Simulation summary

Be2Zn2SeS3 [C2]
functional: PBEsol
mean atomic volume: 17.2 Å³/atom

Hg3MgSSe3 [Pm, no. 6]
functional: HISS
mean atomic volume: 27.2 Å³/atom